Calculated properties

formula; symmetry; experiment; functional; result
β-UO3; P21; formation enthalpy -1220 kJ/mol, or -3.161 eV/atom (β); PBE+D3; formation energy -2.92 eV/atom
monoclinic tungsten(IV) chloride; C2/m; -; vdW-DF2; spin moment per W atom 0.00 Bohr magnetons
filled skutterudite Ru4CeP12; -; -; vdW-DF-cx; formation energy -0.74 eV/atom
rhombohedral Fe3Y; R-3m; saturation moment per atom 1.25 μB; revPBE; magnetization M 1.49 μB/atom